{"formula": "aluminum-doped R3m InGaZnO4 with a dopant concentration of 3.1×10²¹ cm⁻³ (25% of the gallium sites)", "case": "crystal with separate Ga and Zn layers, neutral dopants in a periodic supercell, undoped r2SCAN lattice parameters, without SOC", "xc": "HSE06 on r2SCAN geometries", "remark": "not checked against measurements", "ratio of free-carrier concentration in the host bands to dopant concentration": 0.00, "calculated bandgap of the undoped material [eV]": 2.996, "calculated HOMO–LUMO gap of the doped supercell over the sampled k-points [eV]": 3.120}
{"formula": "bond scission of adsorbed COH that gives CO* and H* on iridium (211)", "xc": "harmonic transition-state theory on RPBE//rev-vdW-DF2", "log10 k_f(200 °C) in s⁻¹": 8.1, "log10 k_f(300 °C) in s⁻¹": 8.9, "log10 k_f(400 °C) in s⁻¹": 9.5, "log10 of the reverse reaction rate per site in s⁻¹ at unit coverages and 300 °C": -3.8}
{"formula": "freestanding (101)-oriented HfO2 thin film 6 cation layers thick, cut from the ferroelectric orthorhombic Pca2_1 phase", "case": "polar axis [001], adsorbed species: OH⁻ (positive face) and H⁺ (negative face), 1 each per 36 Å²", "xc": "r2SCAN+rVV10", "remark": "not checked against measurements", "average bond length of 2-fold coordinated O at the negative polar surface [Å]": 1.97, "avg. O Bader charge (bound to 2 cations, negative polar face) [e]": -1.25, "average bond length of 3-fold coordinated O at the negative polar surface [Å]": 2.14, "avg. O Bader charge (bound to 3 cations, negative polar face) [e]": -1.32, "mean bond length ⟨d⟩ between OH and its 2 cation neighbours on the face with negative bound charge [Å]": 2.22, "average net Bader charge of 2-fold cation-coordinated OH at the negative polar surface [e]": -0.70}
{"formula": "β-Si3N4(0001) with 6.0 OH and 6.0 NH per nm²", "case": "etch step (*N)2(*NH)Si(OH) + HCl(g) → (*N)2SiCl(OH)···*NH2 (HCl adding across the Si-N back bond (to *NH)), 1.50 nm² cell", "xc": "r2SCAN+rVV10", "remark": "one edge is a state of the slab's back; the surface is metastable, as it has a lower form", "slab HOMO energy vs. vacuum before the reaction step [eV]": -6.62, "pre-reaction lowest unoccupied energy level of the slab with respect to vacuum [eV]": -1.99}